First-principles data

Task: estimate the r2SCAN molecular dynamics result for a PKA on the W sublattice of WS2 (2H polytype, bonded to 6 S, 150-atom cell at 0 K, at r2SCAN+rVV10's lattice, kicked along [-1 0.73 0.27 -0.02], 55° from pointing at a bonded neighbour, on a line that passes 0.8 Å from the W atom 3.1 Å ahead).
Answer: max. PKA displacement (E_PKA = 35.7 eV) 2.28 angstrom, max. PKA displacement (E_PKA = 42.8 eV) 2.69 angstrom, max. PKA displacement (E_PKA = 46.9 eV) 2.90 angstrom and max. PKA displacement (E_PKA = 51.4 eV) 3.06 angstrom

Q: What does r2SCAN molecular dynamics give for a recoiling N atom in Si2N2O (sinoite structure, axes c < b < a, bonded to 3 Si, 200-atom cell at 0 K, kicked along [0.71 -0.33 1], 32° from pointing at a bonded neighbour, on a line that passes 0.9 Å from the Si atom 1.4 Å ahead)?
A: The max. PKA displacement (E_PKA = 29.7 eV) is 6.18 angstrom.

Task: estimate the r2SCAN molecular dynamics result for a PKA on the O sublattice of ZnGaInO4 (layered, Ga/Zn-ordered structure, axes b < a < c, bonded to 1 Ga and 3 In, 182-atom cell at 0 K, kicked along [-1 0.76 0.51], 20° from pointing at a bonded neighbour, on a line that passes 0.8 Å from the In atom 2.1 Å ahead) (remark: may be off, as a trajectory didn't conserve energy well).
Answer: max. PKA displacement (E_PKA = 29.7 eV) 4.51 angstrom

Q: What does r2SCAN molecular dynamics give for a PKA on the As sublattice of AlAs (F-43m) (bonded to 4 Al, 144-atom cell at 0 K, kicked about 3° off [100], 52° from pointing at a bonded neighbour, on a line that passes 1.9 Å from the Al atom 4.3 Å ahead)?
A: The max. PKA displacement (E_PKA = 6.91 eV) is 1.64 angstrom, the max. PKA displacement (E_PKA = 8.29 eV) is 1.92 angstrom, the max. PKA displacement (E_PKA = 9.95 eV) is 2.58 angstrom, the max. PKA displacement (E_PKA = 11.9 eV) is 3.12 angstrom, the max. PKA displacement (E_PKA = 13.1 eV) is 3.61 angstrom and the max. PKA displacement (E_PKA = 14.3 eV) is 5.35 angstrom.